{"formula": "low-density amorphous InGaZnO4 (4.75 g/cm³)", "case": "O atom (bonded to 2 In and 2 Zn; 3.89 Å from the defect) at interstitial H (charge -1; as a hydroxyl; nearest metals Zn at 2.5 Å, In at 2.6 Å, Zn at 2.6 Å, In at 3.0 Å and Zn at 3.0 Å)", "xc": "r2SCAN meta-GGA", "remark": "not checked against measurements; a learned potential made the glass; it may ionize in a larger cell; metals trap two of the electrons, and in HSE06 such forms are almost never as stable as charge +1; without the cell's charged background, about 0.2 eV higher per unit of positive charge; with the core hole its sign may differ", "initial-state O 1s binding-energy shift (relative to its element's mean in the defect-free film) [eV]": 0.14, "initial-state O 1s binding-energy shift (relative to the same atom without the defect) [eV]": 0.35}